First-principles data

monoclinic La$_{6}$CO$_{2}$N$_{3}$ in #12
functional: r²SCAN
mean Bader basin volume (La): 20.4 Å³
mean Bader basin volume (C): 19.4 Å³
mean Bader basin volume (O): 15.0 Å³
mean Bader basin volume (N): 16.7 Å³

CaCu5-type Ni$_{5}$La
functional: r²SCAN
mean Bader basin volume (La): 19.2 Å³
mean Bader basin volume (Ni): 12.9 Å³